Calculated properties

formula & system & method & remark & ionization energy from the bulk VBM averaged over both surfaces [eV] \\
\hline
unsupported 2-cation-layer ZrO2 (100) slab cleaved from the cubic Fm-3m phase & adsorbates: none, symmetry: constrained & r²SCAN+rVV10 & the same calculation in HSE06 missed its lab check; keeps its phase only while its symmetry is held; the k-mesh can miss a band edge & 8.44 \\